First-principles data

| Formula | Space group | Method | Remark | Result |
|---|---|---|---|---|
| Zr3Hf2ScN6 | C2/m | DFT (r2SCAN) | - | stiffness coefficient c11 474 GPa; stiffness coefficient c12 141 GPa; stiffness coefficient c13 168 GPa; stiffness coefficient c22 475 GPa; stiffness coefficient c23 170 GPa; stiffness coefficient c33 438 GPa |
| Mn5V3Zr4 | Amm2 | DFT (r2SCAN) | - | stiffness coefficient c11 129 GPa; stiffness coefficient c12 26.9 GPa; stiffness coefficient c13 36.9 GPa; stiffness coefficient c22 205 GPa; stiffness coefficient c23 31.3 GPa; stiffness coefficient c33 170 GPa |
| CoNiTe4 | C2/m | r2SCAN+rVV10 | - | stiffness coefficient c46 -4.1 GPa |
| YLa4Te5 | I4/mmm | r2SCAN+rVV10 | - | stiffness coefficient c11 91.9 GPa; stiffness coefficient c12 72.6 GPa; stiffness coefficient c13 20.6 GPa; stiffness coefficient c33 148 GPa; stiffness coefficient c44 9.7 GPa; stiffness coefficient c66 71.3 GPa |
| K3Nd(C2O4)3·3H2O | P-1 | r2SCAN+rVV10 | - | stiffness coefficient c44 15.2 GPa; stiffness coefficient c55 16.6 GPa; stiffness coefficient c66 20.2 GPa; stiffness coefficient c14 4.3 GPa; stiffness coefficient c15 6.8 GPa; stiffness coefficient c16 -1.2 GPa |
| NbMgLa2O6 | P21/c | DFT (r2SCAN) | - | stiffness coefficient c11 278 GPa; stiffness coefficient c12 116 GPa; stiffness coefficient c13 114 GPa; stiffness coefficient c22 199 GPa; stiffness coefficient c23 114 GPa; stiffness coefficient c33 246 GPa |
| Bi3S4 | R-3m | r2SCAN+rVV10 | elastically unstable | stiffness coefficient c11 56.9 GPa; stiffness coefficient c12 71.5 GPa; stiffness coefficient c13 26.9 GPa; stiffness coefficient c33 35.5 GPa; stiffness coefficient c44 17.7 GPa; stiffness coefficient c14 8.5 GPa |
| Mn2Nd2BaO7 | I4/mmm | r2SCAN+U | - | stiffness coefficient c11 258 GPa; stiffness coefficient c12 90.7 GPa; stiffness coefficient c13 122 GPa; stiffness coefficient c33 241 GPa; stiffness coefficient c44 85.8 GPa; stiffness coefficient c66 84.6 GPa |
| Ga2Cu4ZrSc | P-6m2 | DFT (r2SCAN) | - | stiffness coefficient c11 222 GPa; stiffness coefficient c12 93.7 GPa; stiffness coefficient c13 70.0 GPa; stiffness coefficient c33 220 GPa; stiffness coefficient c44 54.9 GPa |
| Bi2AgS4 | Fd-3m | r2SCAN+rVV10 | - | stiffness coefficient c11 72.5 GPa; stiffness coefficient c12 59.6 GPa; stiffness coefficient c44 19.3 GPa |
| ZrSrGe2O7 | C2 | DFT (r2SCAN) | - | stiffness coefficient c11 232 GPa; stiffness coefficient c12 76.5 GPa; stiffness coefficient c13 97.1 GPa; stiffness coefficient c22 153 GPa; stiffness coefficient c23 105 GPa; stiffness coefficient c33 187 GPa |
| ZrMg5 | C2/m | DFT (r2SCAN) | - | stiffness coefficient c46 11.0 GPa |
| Sn2Au | Pnnm | DFT (r2SCAN) | - | stiffness coefficient c11 84.3 GPa; stiffness coefficient c12 58.3 GPa; stiffness coefficient c13 70.5 GPa; stiffness coefficient c22 138 GPa; stiffness coefficient c23 54.2 GPa; stiffness coefficient c33 68.7 GPa |
| Cr3AlZn2S8 | R-3m | DFT (r2SCAN) | - | stiffness coefficient c11 167 GPa; stiffness coefficient c12 64.2 GPa; stiffness coefficient c13 55.0 GPa; stiffness coefficient c33 176 GPa; stiffness coefficient c44 43.9 GPa; stiffness coefficient c14 11.3 GPa |
| CsYSe2O6 | Pa-3 | DFT (r2SCAN) | - | stiffness coefficient c11 70.1 GPa; stiffness coefficient c12 20.6 GPa; stiffness coefficient c44 32.2 GPa |
| VKHBP2O9 | P-1 | r2SCAN+U | - | stiffness coefficient c44 47.9 GPa; stiffness coefficient c55 44.0 GPa; stiffness coefficient c66 46.4 GPa; stiffness coefficient c14 -9.9 GPa; stiffness coefficient c15 0.0 GPa; stiffness coefficient c16 -0.7 GPa |
| Sn2Ag2YLa | P3m1 | DFT (r2SCAN) | - | stiffness coefficient c11 140 GPa; stiffness coefficient c12 62.2 GPa; stiffness coefficient c13 42.0 GPa; stiffness coefficient c33 95.4 GPa; stiffness coefficient c44 48.2 GPa; stiffness coefficient c14 2.4 GPa |
| Zn4IrRhSi2 | P-6m2 | DFT (r2SCAN) | - | stiffness coefficient c11 299 GPa; stiffness coefficient c12 178 GPa; stiffness coefficient c13 60.6 GPa; stiffness coefficient c33 263 GPa; stiffness coefficient c44 57.0 GPa |
| Cu4O10Se3 | P-1 | DFT (r2SCAN) | - | stiffness coefficient c45 5.6 GPa; stiffness coefficient c46 -2.2 GPa; stiffness coefficient c56 0.9 GPa |
| Cu2NiO4 | C2/c | r2SCAN+U | - | stiffness coefficient c46 -14.2 GPa |
| Ni3Y2Si | R-3m | DFT (r2SCAN) | - | stiffness coefficient c11 230 GPa; stiffness coefficient c12 66.5 GPa; stiffness coefficient c13 84.8 GPa; stiffness coefficient c33 213 GPa; stiffness coefficient c44 43.0 GPa; stiffness coefficient c14 -4.8 GPa |
| Mn2NbO3(PO4) | Cm | r2SCAN+U | - | stiffness coefficient c46 2.6 GPa |
| Ag5SbO5 | C2/m | DFT (r2SCAN) | elastically unstable | stiffness coefficient c46 -6.7 GPa |
| FeV2Ti8 | C2/m | DFT (r2SCAN) | - | stiffness coefficient c44 53.2 GPa; stiffness coefficient c55 29.8 GPa; stiffness coefficient c66 53.2 GPa; stiffness coefficient c15 -5.5 GPa; stiffness coefficient c25 1.0 GPa; stiffness coefficient c35 3.9 GPa |
| Sc6O | Pnma | DFT (r2SCAN) | - | stiffness coefficient c11 154 GPa; stiffness coefficient c12 25.3 GPa; stiffness coefficient c13 33.7 GPa; stiffness coefficient c22 127 GPa; stiffness coefficient c23 60.8 GPa; stiffness coefficient c33 123 GPa |
| Sn2In2Au3 | C2/m | DFT (r2SCAN) | - | stiffness coefficient c46 15.8 GPa |
| CoLi2GeS4 | Pc | DFT (r2SCAN) | - | stiffness coefficient c11 84.1 GPa; stiffness coefficient c12 25.8 GPa; stiffness coefficient c13 28.2 GPa; stiffness coefficient c22 78.8 GPa; stiffness coefficient c23 37.2 GPa; stiffness coefficient c33 64.9 GPa |
| Zr3Ru4Al | R-3m | DFT (r2SCAN) | - | stiffness coefficient c11 318 GPa; stiffness coefficient c12 133 GPa; stiffness coefficient c13 148 GPa; stiffness coefficient c33 309 GPa; stiffness coefficient c44 104 GPa; stiffness coefficient c14 18.8 GPa |
| CaBa3Ge2O8 | P-3m1 | DFT (r2SCAN) | - | stiffness coefficient c11 142 GPa; stiffness coefficient c12 49.1 GPa; stiffness coefficient c13 44.6 GPa; stiffness coefficient c33 199 GPa; stiffness coefficient c44 41.4 GPa; stiffness coefficient c14 -9.7 GPa |
| Zn2MgBi3O8 | P-1 | DFT (r2SCAN) | - | stiffness coefficient c24 -5.2 GPa; stiffness coefficient c25 1.2 GPa; stiffness coefficient c26 -9.2 GPa; stiffness coefficient c34 -13.1 GPa; stiffness coefficient c35 29.1 GPa; stiffness coefficient c36 -1.5 GPa |
| GeSb4Se7 | P-3m1 | r2SCAN+rVV10 | - | stiffness coefficient c11 96.0 GPa; stiffness coefficient c12 26.0 GPa; stiffness coefficient c13 20.7 GPa; stiffness coefficient c33 41.8 GPa; stiffness coefficient c44 21.5 GPa; stiffness coefficient c14 10.0 GPa |
| FeSr2Ge2O7 | P21212 | r2SCAN+U | - | stiffness coefficient c44 21.5 GPa; stiffness coefficient c55 29.0 GPa; stiffness coefficient c66 37.9 GPa |